{"formula": "chlorine-on-oxygen substitutional defect in InGaZnO₄ (amorphous, low density, 5.24 g/cm³)", "case": "O site originally coordinated by two Zn at 2.02 and 2.04 Å and two In at 2.22 and 2.23 Å", "xc": "HSE06", "remark": "a learned potential made the glass; not checked against measurements; one site in one model", "transition level below conduction band (+1/-1) [eV]": -0.61}